Computed values

Formula; Case; Theory; Remark; SD of E_f over sites next to voids (q = 0) [eV]
N₂ interstitial in amorphous Ga-Zn oxide with a cation ratio of Ga:Zn = 2:1; EF at the CBM, relative to N₂ gas; HSE06; "a learned potential made the glass; not checked against measurements; without dispersion"; 0.37